GGA-PBE gives Be2CaCS (space group P3m1) ((0001) in-plane biaxial strain of +3.6%) a unit-cell parameter a of 3.555 angstrom, a unit-cell parameter c of 6.260 angstrom, a theoretical density of 2.475 g cm⁻³, an average nearest-neighbor distance ⟨d_NN⟩ of 2.059 angstrom, a smallest first-neighbour distance of calcium of 2.517 angstrom and a longest Ca–X distance (X = first-shell neighbor) of 2.964 angstrom. PBE+U gives V2Zn2Hg2O9 (space group P-3c1) a unit-cell parameter a of 5.608 angstrom and a unit-cell parameter c of 14.84 angstrom. GGA-PBEsol predicts that ordered Cd0.2Zn0.8O (space group Cm) has a unit-cell parameter a of 10.93 angstrom, a unit cell dimension b of 3.277 angstrom, a unit-cell parameter c of 8.087 angstrom, a theoretical density of 5.982 g cm⁻³, an average nearest-neighbor distance ⟨d_NN⟩ of 1.992 angstrom and a cell angle beta (conventional cell) of 119.5 degrees. GGA-PBE gives B6AlSb7 (space group Cm) ([100] axis strained uniaxially by +1.2%) a unit-cell parameter a of 16.96 angstrom, a unit cell dimension b of 3.804 angstrom, a unit-cell parameter c of 9.400 angstrom, a theoretical density of 5.595 g cm⁻³, an average nearest-neighbor distance ⟨d_NN⟩ of 2.321 angstrom and a smallest first-neighbour distance of antimony of 2.293 angstrom. PBE+D3(BJ) predicts that PtVTe4 (space group P2/m) ([001] axis strained uniaxially by -1.5%) has a unit-cell parameter a of 5.677 angstrom, a unit cell dimension b of 3.862 angstrom, a unit-cell parameter c of 6.745 angstrom, a theoretical density of 8.494 g cm⁻³, an average nearest-neighbor distance ⟨d_NN⟩ of 2.693 angstrom and a smallest first-neighbour distance of tellurium of 2.680 angstrom. GGA-PBE predicts that Mg7IrCo4 (space group Cm) has a unit-cell parameter a of 10.48 angstrom, a unit cell dimension b of 8.335 angstrom, a unit-cell parameter c of 6.516 angstrom and a cell angle beta (conventional cell) of 127.5 degrees. PBE+U gives RhGdBa3O6 (space group R-3c) a unit-cell parameter a of 10.37 angstrom and a unit-cell parameter c of 11.73 angstrom. PBE+U gives GaFe2InO5 (space group C2/c) a unit-cell parameter a of 3.435 angstrom, a unit cell dimension b of 5.859 angstrom, a unit-cell parameter c of 22.65 angstrom and a cell angle beta (conventional cell) of 91.50 degrees. PBE+D3(BJ) gives W3VS7Se (space group P3m1) (-1% biaxial strain in the (0001) plane) a unit-cell parameter a of 3.135 angstrom, a unit-cell parameter c of 24.15 angstrom, a theoretical density of 7.315 g cm⁻³, an average nearest-neighbor distance ⟨d_NN⟩ of 2.395 angstrom, a smallest first-neighbour distance of selenium of 2.521 angstrom and a longest Se–X distance (X = first-shell neighbor) of 2.521 angstrom. GGA-PBEsol predicts that CoCdO2 (space group R-3m) ((0001) in-plane biaxial strain of +3.6%) has a unit-cell parameter a of 3.175 angstrom, a unit-cell parameter c of 15.35 angstrom, a theoretical density of 7.556 g cm⁻³, an average nearest-neighbor distance ⟨d_NN⟩ of 2.192 angstrom, a smallest first-neighbour distance of oxygen of 2.144 angstrom and a longest O–X distance (X = first-shell neighbor) of 2.335 angstrom. GGA-PBEsol gives SnHfCs4Cl12 (space group R-3m) ((10-10) in-plane biaxial strain of +1.5%) a unit-cell parameter a of 7.286 angstrom, a unit-cell parameter c of 36.34 angstrom, a theoretical density of 3.695 g cm⁻³, an average nearest-neighbor distance ⟨d_NN⟩ of 2.712 angstrom, a smallest first-neighbour distance of tin of 2.448 angstrom and a longest Sn–X distance (X = first-shell neighbor) of 2.453 angstrom. GGA-PBE gives WNbO5 (space group Pm) (under 12 GPa pressure) a unit-cell parameter a of 3.718 angstrom, a unit cell dimension b of 3.755 angstrom, a unit-cell parameter c of 6.426 angstrom, a theoretical density of 6.659 g cm⁻³, an average nearest-neighbor distance ⟨d_NN⟩ of 1.888 angstrom and an average distance from the Nb site to its 5 nearest neighbors of 1.945 angstrom. GGA-PBEsol predicts that Hg3CuS4 (space group Pmm2) ((010) in-plane biaxial strain of +1%) has a unit-cell parameter a of 4.017 angstrom, a unit cell dimension b of 7.993 angstrom, a unit-cell parameter c of 5.750 angstrom, a theoretical density of 7.137 g cm⁻³, an average nearest-neighbor distance ⟨d_NN⟩ of 2.400 angstrom and a smallest first-neighbour distance of sulfur of 2.263 angstrom. r²SCAN predicts that CsCl-type cesium iodide (space group Pm-3m) (under 3 GPa pressure) has a unit-cell parameter a of 4.372 angstrom, a theoretical density of 5.164 g cm⁻³, an average nearest-neighbor distance ⟨d_NN⟩ of 3.786 angstrom, a smallest first-neighbour distance of cesium of 3.786 angstrom, a longest Cs–X distance (X = first-shell neighbor) of 3.786 angstrom and a volumetric strain of -14.93 %. In experiments on CsI (CsCl type (B2), Pm-3m) at ambient pressure, a = 4.56 Å (298 K). In experiments on CsI (cubic, Pm-3m) at ambient pressure, the density is 4.51 g/cm³ (298 K). GGA-PBEsol gives tetragonal barium titanate (space group P4mm) ((001) in-plane biaxial strain of -2%) a unit-cell parameter a of 3.880 angstrom, a unit-cell parameter c of 4.160 angstrom, a theoretical density of 6.182 g cm⁻³, an average nearest-neighbor distance ⟨d_NN⟩ of 2.062 angstrom, a smallest first-neighbour distance of titanium of 1.830 angstrom and a longest Ti–X distance (X = first-shell neighbor) of 2.330 angstrom. As measured, unstrained BaTiO3 (tetragonal perovskite, P4mm) has a = 3.996, c = 4.03 Å (polycrystal, XRD). As measured, unstrained BaTiO3 (tetragonal, P4mm) has a density of 6.06 g/cm³ (single crystal, 299 K). GGA-PBE predicts that Ti3HfLa4O14 (space group R-3m) ((0001) in-plane biaxial strain of -2.4%) has a unit-cell parameter a of 7.291 angstrom, a unit-cell parameter c of 18.69 angstrom, a theoretical density of 6.378 g cm⁻³, an average nearest-neighbor distance ⟨d_NN⟩ of 2.071 angstrom, a smallest first-neighbour distance of oxygen of 1.963 angstrom and a longest O–X distance (X = first-shell neighbor) of 2.280 angstrom. GGA-PBE gives PdNiSi2 (space group Pmn21) (-0.5% biaxial strain in the (100) plane) a unit-cell parameter a of 3.436 angstrom, a unit cell dimension b of 5.413 angstrom, a unit-cell parameter c of 5.896 angstrom, a theoretical density of 6.702 g cm⁻³, an average nearest-neighbor distance ⟨d_NN⟩ of 2.357 angstrom and a smallest first-neighbour distance of silicon of 2.354 angstrom. GGA-PBE gives InGa7P5As3 (space group Cm) a unit-cell parameter a of 26.20 angstrom, a unit cell dimension b of 3.995 angstrom, a unit-cell parameter c of 6.925 angstrom, a theoretical density of 4.519 g cm⁻³, an average nearest-neighbor distance ⟨d_NN⟩ of 2.412 angstrom and a cell angle beta (conventional cell) of 95.05 degrees. rVV10 gives PtPdSe4O10 (space group P-1) a unit-cell parameter a of 5.762 angstrom, a unit cell dimension b of 6.721 angstrom, a unit-cell parameter c of 7.074 angstrom, a theoretical density of 5.436 g cm⁻³, an average nearest-neighbor distance ⟨d_NN⟩ of 1.788 angstrom and a smallest first-neighbour distance of palladium of 2.062 angstrom. GGA-PBEsol predicts that L11 CuNi (space group R-3m) (under 4.5 GPa pressure) has a unit-cell parameter a of 2.455 angstrom, a unit-cell parameter c of 12.11 angstrom, a theoretical density of 9.639 g cm⁻³, an average nearest-neighbor distance ⟨d_NN⟩ of 2.455 angstrom, a smallest first-neighbour distance of copper of 2.455 angstrom and a longest Cu–X distance (X = first-shell neighbor) of 2.466 angstrom. GGA-PBE gives SnSi5C6 (space group P3m1) a unit-cell parameter a of 3.177 angstrom, a unit-cell parameter c of 15.68 angstrom, a theoretical density of 4.013 g cm⁻³ and an average nearest-neighbor distance ⟨d_NN⟩ of 1.908 angstrom. GGA-PBEsol predicts that Hf3Si3N8 (space group C2) has a unit-cell parameter a of 9.241 angstrom, a unit cell dimension b of 7.334 angstrom, a unit-cell parameter c of 6.577 angstrom, a theoretical density of 7.537 g cm⁻³, an average nearest-neighbor distance ⟨d_NN⟩ of 1.798 angstrom and a cell angle beta (conventional cell) of 133.7 degrees. GGA-PBE gives AlCo2Tb5 (space group I4/mcm) a unit-cell parameter a of 11.16 angstrom and a unit-cell parameter c of 6.090 angstrom. GGA-PBE gives In8SeSTe6 (space group Cmm2) (under 4.5 GPa pressure) a unit-cell parameter a of 7.008 angstrom, a unit cell dimension b of 11.26 angstrom, a unit-cell parameter c of 11.09 angstrom, a theoretical density of 6.809 g cm⁻³, an average nearest-neighbor distance ⟨d_NN⟩ of 2.871 angstrom and a smallest first-neighbour distance of indium of 2.526 angstrom.